First-principles data

C2 adsorbed on the Mo (111) facet was studied in rev-vdW-DF2, where its Bader charge on the adsorbate (net) equals -1.67 e, its ΔΦ upon adsorption (1 adsorbate per 1.2 nm²) equals 0.07 eV and its highest unscaled harmonic adsorbate frequency ω$_{max}$ equals 1119 1/cm. O adatom on the Ru(0001) surface with an initial C$_{2}$H$_{5}$ areal density of 5.9 nm⁻² (in-plane cell area 1.02 nm²) was studied in rev-vdW-DF2, where its Bader charge on the adsorbate (net) equals -0.88 e, its adsorption-induced work function change equals 0.09 eV and its highest unscaled harmonic adsorbate frequency ω$_{max}$ equals 488 1/cm.